In-Zn-O in the amorphous phase (In:Zn at. ratio 5:1), O atom (bonded to 4 In; 3.44 Å from the defect) at interstitial H (charge -1; as a hydroxyl; nearest metals Zn at 2.6 Å, In at 2.6 Å, In at 2.7 Å, In at 2.8 Å and In at 2.8 Å)
functional: r2SCAN
remark: such values missed their lab check; a learned potential made the glass; it may ionize in a larger cell; metals trap two of the electrons, and in HSE06 such forms are almost never as stable as charge +1; includes a lasting rearrangement of the glass
¹⁷O quadrupolar coupling constant C_Q: -4.06 MHz
asymmetry parameter of the nuclear quadrupole interaction: 0.40

a-InGaZnO4 (cooling rate 3 K/ps), O atom (bonded to 2 Ga and 1 Zn; 2.69 Å from the defect) at an O vacancy holding one H (charge -1; as H on metal; the missing O was bonded to 1 In, 1 Ga and 1 Zn; nearest metals Ga at 1.6 Å, In at 1.9 Å, Zn at 1.9 Å, Ga at 3.2 Å and In at 3.5 Å)
functional: HSE06 on r2SCAN geometries
remark: such values missed their lab check; a learned potential made the glass; metals trap two of the electrons, and in HSE06 such forms are almost never as stable as charge +1; includes a lasting rearrangement of the glass
¹⁷O quadrupolar coupling constant C_Q: 6.00 MHz

a-In–Ga–Zn–O with cation ratio In:Ga:Zn = 1:4:1, O atom (bonded to 1 In and 2 Ga; 3.73 Å from the defect) at interstitial H (charge +1; as a hydroxyl; nearest metals Ga at 2.4 Å, Ga at 2.6 Å, In at 2.6 Å, Zn at 2.8 Å and In at 3.3 Å)
functional: HSE06 on r2SCAN geometries
remark: such values missed their lab check; a learned potential made the glass; includes a lasting rearrangement of the glass
¹⁷O quadrupolar coupling constant C_Q: 6.13 MHz

In-Zn-O in the amorphous phase (In:Zn at. ratio 1:2), O atom (bonded to 1 In and 3 Zn; 2.90 Å from the defect) at interstitial H (charge -1; as H on metal; nearest metals Zn at 1.8 Å, In at 2.0 Å, In at 2.1 Å, Zn at 2.9 Å and Zn at 2.9 Å)
functional: HSE06 on r2SCAN geometries
remark: such values missed their lab check; a learned potential made the glass; usually not the lowest form at this charge; includes a lasting rearrangement of the glass; the sign means little, as η is near 1
¹⁷O quadrupolar coupling constant C_Q: 2.03 MHz

In-Ga-O in the amorphous phase (In:Ga at. ratio 1:1), O atom (bonded to 3 In and 1 Ga at 1.86 to 2.43 Å), defect-free, quenched sample 7
functional: HSE06 on r2SCAN geometries
remark: such values missed their lab check; a learned potential made the glass; the sign means little, as η is near 1
¹⁷O quadrupolar coupling constant C_Q: -2.71 MHz

a-In–Ga–Zn–O with cation ratio In:Ga:Zn = 1:2:1, O atom (bonded to 3 In and 1 Ga; 3.44 Å from the defect) at an O vacancy (charge 0; the missing O was bonded to 1 In and 2 Zn; nearest metals Zn at 1.6 Å, In at 1.6 Å, Zn at 1.9 Å, Ga at 3.4 Å and Ga at 3.6 Å)
functional: HSE06 on r2SCAN geometries
remark: such values missed their lab check; a learned potential made the glass
¹⁷O quadrupolar coupling constant C_Q: 2.16 MHz

a-In–Ga–Zn–O with cation ratio In:Ga:Zn = 3:1:1, O atom (bonded to 1 In and 2 Zn; 3.64 Å from the defect) at interstitial H (charge -1; as a hydroxyl; nearest metals Zn at 2.4 Å, In at 2.6 Å, Ga at 2.6 Å, In at 2.7 Å and In at 2.9 Å)
functional: LAK on r2SCAN geometries
remark: such values missed their lab check; a learned potential made the glass; metals trap two of the electrons, and in HSE06 such forms are almost never as stable as charge +1; includes a lasting rearrangement of the glass
¹⁷O quadrupolar coupling constant C_Q: 3.57 MHz

amorphous Ga-Zn oxide (Ga:Zn = 5:1), O atom (bonded to 3 Ga; 3.67 Å from the defect) at an O vacancy (charge +2; the missing O was bonded to 3 Ga; nearest metals Ga at 1.8 Å, Ga at 2.0 Å, Ga at 2.4 Å, Ga at 3.2 Å and Ga at 3.2 Å)
functional: HSE06 on r2SCAN geometries
remark: such values missed their lab check; a learned potential made the glass
¹⁷O quadrupolar coupling constant C_Q: 5.66 MHz

a-In–Ga–Zn–O with cation ratio In:Ga:Zn = 1:3:2, O atom (bonded to 1 In, 1 Ga and 1 Zn; 3.20 Å from the defect) at an O vacancy holding one H (charge -1; as H on metal; the missing O was bonded to 2 Ga and 1 Zn; nearest metals Ga at 1.5 Å, Ga at 1.6 Å, Zn at 2.0 Å, Ga at 3.5 Å and Zn at 3.5 Å)
functional: LAK on r2SCAN geometries
remark: such values missed their lab check; a learned potential made the glass; metals trap two of the electrons, and in HSE06 such forms are almost never as stable as charge +1
¹⁷O quadrupolar coupling constant C_Q: 5.07 MHz

amorphous In-Zn oxide (In:Zn = 1:1), O atom (bonded to 1 In and 3 Zn; 2.99 Å from the defect) at an O vacancy holding one H (charge +1; as H on metal; the missing O was bonded to 1 In and 2 Zn; nearest metals Zn at 1.7 Å, Zn at 1.9 Å, In at 2.2 Å, Zn at 3.3 Å and Zn at 3.5 Å)
functional: LAK on r2SCAN geometries
remark: such values missed their lab check; a learned potential made the glass
¹⁷O quadrupolar coupling constant C_Q: -2.10 MHz

a-In–Ga–Zn–O with cation ratio In:Ga:Zn = 3:2:1, O atom (bonded to 1 In and 2 Ga at 1.84 to 2.08 Å), defect-free, quenched sample 3
functional: r2SCAN
remark: such values missed their lab check; a learned potential made the glass
¹⁷O quadrupolar coupling constant C_Q: 4.06 MHz
asymmetry parameter of the nuclear quadrupole interaction: 0.04

Ga-Zn-O in the amorphous phase (Ga:Zn at. ratio 2:1), O atom (bonded to 3 Ga; 3.56 Å from the defect) at an O vacancy (charge +2; the missing O was bonded to 2 Ga and 1 Zn; nearest metals Zn at 1.9 Å, Ga at 1.9 Å, Ga at 3.0 Å, Zn at 3.3 Å and Ga at 3.5 Å)
functional: LAK on r2SCAN geometries
remark: such values missed their lab check; a learned potential made the glass
¹⁷O quadrupolar coupling constant C_Q: 5.20 MHz

amorphous In-Ga oxide (In:Ga = 1:2), O atom (bonded to 1 In and 2 Ga; 2.52 Å from the defect) at an O vacancy with one H 2.3 Å away (charge -1; as H on metal; the missing O was bonded to 1 In and 3 Ga; the metals nearest to the vacant site are Ga at 1.6 Å, Ga at 1.7 Å, Ga at 2.3 Å, In at 2.7 Å and Ga at 3.3 Å)
functional: r2SCAN
remark: such values missed their lab check; a learned potential made the glass; metals trap two of the electrons, and in HSE06 such forms are almost never as stable as charge +1; the sign means little, as η is near 1
¹⁷O quadrupolar coupling constant C_Q: -4.13 MHz
asymmetry parameter of the nuclear quadrupole interaction: 0.99

amorphous In-Ga-Zn oxide (In:Ga:Zn = 2:3:1), O atom (neighbours Ga at 1.88 Å (which has 4 O), In at 2.05 Å (5 O), In at 2.36 Å (7 O), In at 2.44 Å (6 O); 2.31 Å from the defect) at an O vacancy (charge +2; the missing O was bonded to 3 In and 1 Ga; nearest metals In at 2.4 Å, In at 2.4 Å, In at 2.5 Å, Ga at 2.6 Å and Ga at 2.6 Å)
functional: r2SCAN
remark: such values missed their lab check; a learned potential made the glass; includes a lasting rearrangement of the glass
¹⁷O quadrupolar coupling constant C_Q: -2.31 MHz
asymmetry parameter of the nuclear quadrupole interaction: 0.86

In-Zn-O in the amorphous phase (In:Zn at. ratio 1:5), O atom (bonded to 1 In and 3 Zn; 3.51 Å from the defect) at an O vacancy (charge +2; the missing O was bonded to 4 Zn; nearest metals Zn at 2.1 Å, Zn at 2.4 Å, Zn at 2.5 Å, Zn at 3.1 Å and Zn at 3.2 Å)
functional: HSE06 on r2SCAN geometries
remark: such values missed their lab check; a learned potential made the glass; includes a lasting rearrangement of the glass
¹⁷O quadrupolar coupling constant C_Q: -2.32 MHz

Ga-Zn-O in the amorphous phase (Ga:Zn at. ratio 1:2), O atom (bonded to 1 Ga and 2 Zn at 1.82 to 2.00 Å), defect-free, quenched sample 6
functional: r2SCAN
remark: such values missed their lab check; a learned potential made the glass
¹⁷O quadrupolar coupling constant C_Q: 4.64 MHz
asymmetry parameter of the nuclear quadrupole interaction: 0.57

a-In–Ga–Zn–O with cation ratio In:Ga:Zn = 2:1:3, O atom (bonded to 3 In and 1 Zn; 3.49 Å from the defect) at interstitial H (charge +1; as a hydroxyl; nearest metals Ga at 2.2 Å, Zn at 2.4 Å, Zn at 2.6 Å, Ga at 2.9 Å and In at 2.9 Å)
functional: r2SCAN
remark: such values missed their lab check; a learned potential made the glass
¹⁷O quadrupolar coupling constant C_Q: 3.69 MHz
asymmetry parameter of the nuclear quadrupole interaction: 0.66

amorphous In-Zn oxide (In:Zn = 2:1), O atom (bonded to 4 In; 2.96 Å from the defect) at interstitial H (charge +1; as a hydroxyl; nearest metals In at 2.6 Å, In at 2.7 Å, In at 2.7 Å, Zn at 2.8 Å and In at 2.9 Å)
functional: HSE06 on r2SCAN geometries
remark: such values missed their lab check; a learned potential made the glass; includes a lasting rearrangement of the glass
¹⁷O quadrupolar coupling constant C_Q: 2.89 MHz

In-Ga-O in the amorphous phase (In:Ga at. ratio 3:1), O atom (bonded to 3 In; 1.93 Å from the defect) at interstitial H (charge +1; as a hydroxyl; nearest metals Ga at 2.4 Å, In at 2.6 Å, In at 2.7 Å, In at 2.8 Å and In at 3.1 Å)
functional: HSE06 on r2SCAN geometries
remark: such values missed their lab check; a learned potential made the glass
¹⁷O quadrupolar coupling constant C_Q: 4.29 MHz

amorphous In-Zn oxide (In:Zn = 1:3), O atom (of a hydroxyl; neighbours Zn at 2.02 Å (which has 4 O), Zn at 2.06 Å (4 O), In at 2.20 Å (5 O); H at 0.990 Å; 0.99 Å from the defect) at interstitial H (charge +1; as a hydroxyl; nearest metals Zn at 2.4 Å, Zn at 2.4 Å, Zn at 2.6 Å, Zn at 2.6 Å and In at 2.6 Å)
functional: r2SCAN
remark: such values missed their lab check; a learned potential made the glass
¹⁷O quadrupolar coupling constant C_Q: -4.82 MHz
asymmetry parameter of the nuclear quadrupole interaction: 0.81

In-Ga-O in the amorphous phase (In:Ga at. ratio 1:5), O atom (bonded to 2 In and 2 Ga; 2.45 Å from the defect) at interstitial H (charge -1; as H on metal; nearest metals In at 1.8 Å, In at 2.0 Å, Ga at 2.8 Å, Ga at 2.8 Å and In at 3.2 Å)
functional: LAK on r2SCAN geometries
remark: such values missed their lab check; a learned potential made the glass; usually not the lowest form at this charge; includes a lasting rearrangement of the glass
¹⁷O quadrupolar coupling constant C_Q: 4.34 MHz

a-In–Ga–Zn–O with cation ratio In:Ga:Zn = 1:1:2, O atom (bonded to 1 In, 1 Ga and 1 Zn; to 1 In, 1 Ga and 2 Zn without the defect; 2.11 Å from the defect) at an O vacancy (charge +2; the missing O was bonded to 1 In and 2 Zn; nearest metals Zn at 2.0 Å, Zn at 2.4 Å, In at 2.7 Å, Ga at 3.1 Å and Ga at 3.5 Å)
functional: LAK on r2SCAN geometries
remark: such values missed their lab check; a learned potential made the glass
¹⁷O quadrupolar coupling constant C_Q: -3.62 MHz

a-In–Ga–Zn–O with cation ratio In:Ga:Zn = 2:1:1, O atom (neighbours In at 2.08 Å (which has 5 O), In at 2.10 Å (4 O), In at 2.27 Å (4 O), In at 2.30 Å (5 O); 2.69 Å from the defect) at an O vacancy (charge 0; the missing O was bonded to 3 In and 1 Zn; nearest metals Zn at 1.5 Å, In at 2.1 Å, In at 2.1 Å, In at 2.6 Å and In at 3.5 Å)
functional: HSE06 on r2SCAN geometries
remark: such values missed their lab check; a learned potential made the glass; it may ionize in a larger cell; the sign means little, as η is near 1
¹⁷O quadrupolar coupling constant C_Q: 2.28 MHz
asymmetry parameter of the nuclear quadrupole interaction: 0.98

a-In–Ga–Zn–O with cation ratio In:Ga:Zn = 4:1:1, O atom (bonded to 1 In, 1 Ga and 1 Zn; to 2 In, 1 Ga and 1 Zn without the defect; 3.31 Å from the defect) at an O vacancy holding one H (charge -1; as H on metal; the missing O was bonded to 4 In; nearest metals In at 1.8 Å, In at 2.1 Å, In at 2.5 Å, In at 2.5 Å and Ga at 3.4 Å)
functional: HSE06 on r2SCAN geometries
remark: such values missed their lab check; a learned potential made the glass; it may ionize in a larger cell; metals trap two of the electrons, and in HSE06 such forms are almost never as stable as charge +1
¹⁷O quadrupolar coupling constant C_Q: 5.24 MHz